Simulation summary

DFT-PBEsol predicts that HgCaO2 (P6_3/mmc) has a theoretical band gap of 2.40 eV.
SG4 predicts that Al2CdZn3P2N8 (P1) has a mean electron effective mass of 0.32 m_e.
MN12-SX gives Ga3PdIr2 (P4/mmm) a theoretical band gap of 0.00 eV.
hybrid DFT (HSE06) predicts that K2CsBr3 (P-3m1) has a lowest optical phonon at the zone centre (negative if imaginary) of 42.50 cm⁻¹.